Calculated properties

[MACE-MPA-0 (machine-learned potential)] Ni7GaP2 (I4/mmm): elastic constant C44 = 92.71 GPa, VRH Poisson's ratio = 0.325, polycrystalline longitudinal sound velocity = 6.053 km/s, polycrystalline shear wave velocity = 3.081 km/s, Debye characteristic temperature from elastic data = 451.4 K
[LDA] FeH6MgRb2 (P-3m1, No. 164): elastic constant C44 = 6.94 GPa, VRH Poisson's ratio = 0.253, polycrystalline longitudinal sound velocity = 3.782 km/s, polycrystalline shear wave velocity = 2.176 km/s, Debye characteristic temperature from elastic data = 299.9 K
[r²SCAN] CdP2Pb (I-42d, No. 122): elastic constant C44 = 36.34 GPa, VRH Poisson's ratio = 0.297, polycrystalline longitudinal sound velocity = 3.952 km/s, polycrystalline shear wave velocity = 2.123 km/s, Debye characteristic temperature from elastic data = 235.0 K
[vdW-DF2] GaAl3P3Bi (R3m): elastic constant C44 = 34.35 GPa, VRH Poisson's ratio = 0.224, polycrystalline longitudinal sound velocity = 5.294 km/s, polycrystalline shear wave velocity = 3.157 km/s, Debye characteristic temperature from elastic data = 356.8 K